Formula	Case	Method	Remark	Result
Sr-Hf co-doped wurtzite AlN with 25% Sr and 25% Hf on the cation sites	zero stress, one Al24Sr12Hf12N48 special quasirandom structure (SQS), single-domain	r2SCAN+rVV10	this method missed its lab check	piezoelectric modulus d33 20.7 pm/V; piezoelectric modulus d31 -7.7 pm/V; piezoelectric modulus d15 -5.0 pm/V; clamped-film piezoelectric coefficient d33,f along c 10.87 pm/V
polar o-HfO2 with 6.25% of the cations replaced by Cd and 3.12% of the O sites left vacant as compensation	0 GPa, Hf30Cd2O62 quasirandom supercell, single configuration, single domain, 1-axis on the long axis, 3-axis on the polarization vector as defined from cubic fluorite	r2SCAN+rVV10	not checked against measurements	piezoelectric modulus d33 -1.6 pm/V; piezoelectric modulus d31 -1.7 pm/V; piezoelectric modulus d32 -2.4 pm/V; piezoelectric modulus d15 -1.6 pm/V; piezoelectric modulus d24 6.0 pm/V; clamped-film piezoelectric coefficient d33,f along c -2.97 pm/V
wurtzite AlN with 16.7% In on the cation sublattice, the In atoms filling neighboring basal planes in turn	variable-cell relaxation to zero stress, Al40In8N48 supercell, single-domain state	HSE06	the same calculation in r2SCAN+rVV10 missed its lab check	piezoelectric modulus d33 4.9 pm/V; piezoelectric modulus d31 -2.2 pm/V; piezoelectric modulus d15 -3.8 pm/V; clamped-film piezoelectric coefficient d33,f along c 3.57 pm/V
Ca/Nb co-substituted Pca2₁ HfO2 (Ca on 3.12% of cation sites, Nb on 6.25% of cation sites)	0 GPa, Hf29Nb2CaO64 quasirandom supercell, single configuration, single domain, 1-axis on the long axis, 3-axis on the polarization vector as defined from cubic fluorite	LDA	not checked against measurements	piezoelectric modulus d33 -2.5 pm/V; piezoelectric modulus d31 -1.7 pm/V; piezoelectric modulus d32 -1.9 pm/V; piezoelectric modulus d15 -1.5 pm/V; piezoelectric modulus d24 8.0 pm/V; clamped-film piezoelectric coefficient d33,f along c -3.71 pm/V
In-Y co-doped wurtzite AlN with 16.7% In and 16.7% Y on the cation sites	zero stress, one Al32In8Y8N48 special quasirandom structure (SQS), single-domain	HSE06	the same calculation in r2SCAN+rVV10 missed its lab check	piezoelectric modulus d33 9.4 pm/V; piezoelectric modulus d31 -4.1 pm/V; piezoelectric modulus d15 -4.8 pm/V; clamped-film piezoelectric coefficient d33,f along c 6.03 pm/V
polar orthorhombic (Pca21) Hf0.5Zr0.5O2 with Al on 12.5% of the cation sites, Si on 6.25% of the cation sites and compensating vacancies on 3.12% of the O sites	stress-free, one quasi-random Hf13Zr13Al4Si2O62 cell, single domain, axis 1 the long one and 3 along the polarization as counted from fluorite	r2SCAN+rVV10	not checked against measurements; the polar phase is strongly distorted; uncertain, as one strain is very soft; functionals disagree widely	piezoelectric modulus d33 -4.4 pm/V
polar o-Hf0.5Zr0.5O2 with 6.25% of the cations replaced by Zn and 3.12% of the O sites left vacant as compensation	0 GPa, Hf15Zr15Zn2O62 quasirandom supercell, single configuration, single domain, 1-axis on the long axis, 3-axis on the polarization vector as defined from cubic fluorite	PBEsol	not checked against measurements	piezoelectric modulus d33 -1.2 pm/V; piezoelectric modulus d31 -1.4 pm/V; piezoelectric modulus d32 -2.5 pm/V; piezoelectric modulus d15 -0.1 pm/V; piezoelectric modulus d24 10.8 pm/V; clamped-film piezoelectric coefficient d33,f along c -2.43 pm/V
Be-Sn co-doped wurtzite GaN with 4.17% Be and 4.17% Sn on the cation sites	zero stress, one Ga44Be2Sn2N48 special quasirandom structure (SQS), single-domain	PBEsol	the same calculation in r2SCAN+rVV10 missed its lab check	piezoelectric modulus d33 2.8 pm/V; piezoelectric modulus d31 -1.5 pm/V; piezoelectric modulus d15 -3.2 pm/V; clamped-film piezoelectric coefficient d33,f along c 2.03 pm/V
polar orthorhombic (Pca21) HfO2 with Bi on 12.5% of the cation sites and compensating vacancies on 3.12% of the O sites	stress-free, one quasi-random Hf28Bi4O62 cell, single domain, axis 1 the long one and 3 along the polarization as counted from fluorite	r2SCAN+rVV10	not checked against measurements	piezoelectric modulus d33 -2.3 pm/V; piezoelectric modulus d31 -4.5 pm/V; piezoelectric modulus d32 -2.3 pm/V; piezoelectric modulus d15 -8.1 pm/V; piezoelectric modulus d24 6.8 pm/V; clamped-film piezoelectric coefficient d33,f along c -4.42 pm/V
wurtzite AlN with Y on 25% of the cation sites, with the dopants confined to every second basal plane	stress-free, Al36Y12N48 cell, single domain	PBEsol	the same calculation in r2SCAN+rVV10 missed its lab check	piezoelectric modulus d33 10.1 pm/V; piezoelectric modulus d31 -4.4 pm/V; piezoelectric modulus d15 -7.8 pm/V; clamped-film piezoelectric coefficient d33,f along c 6.12 pm/V
GaN (wurtzite), Zr content 12.5% of cation sites, compensating cation vacancies 4.17% of cation sites	zero stress, one Ga40Zr6N48 special quasirandom structure (SQS), single-domain	r²SCAN	the same calculation in r2SCAN+rVV10 missed its lab check	piezoelectric modulus d33 6.7 pm/V; piezoelectric modulus d31 -2.4 pm/V; piezoelectric modulus d15 -2.9 pm/V; clamped-film piezoelectric coefficient d33,f along c 5.00 pm/V
wurtzite ZnO with Mg on 50% of the cation sites, with the dopants confined to every second basal plane	stress-free, Zn24Mg24O48 cell, single domain	PBEsol	the same calculation in r2SCAN+rVV10 missed its lab check	piezoelectric modulus d33 17.7 pm/V; piezoelectric modulus d31 -7.6 pm/V; piezoelectric modulus d15 -10.4 pm/V; clamped-film piezoelectric coefficient d33,f along c 8.89 pm/V
wurtzite Al0.67Sc0.33N with Zn on 8.33% of the cation sites and Si on 8.33% of the cation sites	stress-free, one quasi-random Al24Sc16Si4Zn4N48 cell, single domain	r²SCAN	the same calculation in r2SCAN+rVV10 missed its lab check	piezoelectric modulus d33 20.0 pm/V; piezoelectric modulus d31 -7.3 pm/V; piezoelectric modulus d15 -2.8 pm/V; clamped-film piezoelectric coefficient d33,f along c 11.15 pm/V
orthorhombic Pca2_1 HfO2 with La and Sc on 3.12% and 3.12% of the cation sites and compensating V_O on 1.56% of the O sites	0 GPa, Hf30LaScO63 quasirandom supercell, single configuration, single domain, 1-axis on the long axis, 3-axis on the polarization vector as defined from cubic fluorite	r²SCAN	not checked against measurements	piezoelectric modulus d33 -1.7 pm/V; piezoelectric modulus d31 -3.3 pm/V; piezoelectric modulus d32 -2.4 pm/V; piezoelectric modulus d15 -3.5 pm/V; piezoelectric modulus d24 5.9 pm/V; clamped-film piezoelectric coefficient d33,f along c -3.37 pm/V
polar o-HfO2 with 6.25% of the cations replaced by Sr and 3.12% of the O sites left vacant as compensation	0 GPa, Hf30Sr2O62 quasirandom supercell, single configuration, single domain, 1-axis on the long axis, 3-axis on the polarization vector as defined from cubic fluorite	r²SCAN	not checked against measurements	piezoelectric modulus d33 -1.7 pm/V; piezoelectric modulus d31 -2.9 pm/V; piezoelectric modulus d32 -3.0 pm/V; piezoelectric modulus d15 -5.2 pm/V; piezoelectric modulus d24 4.9 pm/V; clamped-film piezoelectric coefficient d33,f along c -3.47 pm/V
Mg-Zr co-doped wurtzite Al0.75Sc0.25N with 4.17% Mg and 4.17% Zr on the cation sites	zero stress, one Al32Sc12Zr2Mg2N48 special quasirandom structure (SQS), single-domain	HSE06	the same calculation in r2SCAN+rVV10 missed its lab check	piezoelectric modulus d33 19.2 pm/V; piezoelectric modulus d31 -7.0 pm/V; piezoelectric modulus d15 -2.7 pm/V; clamped-film piezoelectric coefficient d33,f along c 10.95 pm/V